Calculated properties

- a-InGaZnO4 obtained at a quenching rate of 270 K ps⁻¹, O atom (bonded to 2 Ga and 1 Zn; to 2 Ga and 2 Zn without the defect; 3.58 Å from the defect) at an O vacancy (charge +2; the missing O was bonded to 1 In, 1 Ga and 1 Zn; nearest metals Zn at 2.1 Å, In at 2.5 Å, Ga at 3.0 Å, Ga at 3.1 Å and Ga at 3.5 Å): r²SCAN (remark: not checked against measurements; a learned potential made the glass; without the cell's charged background, about 0.2 eV higher per unit of positive charge; with the core hole its sign may differ) O 1s XPS binding energy shift (initial-state approximation) referenced to the mean of all O sites in the defect-free film 0.54 eV, ΔEB(O 1s, initial state) with respect to the same site in the defect-free cell -0.30 eV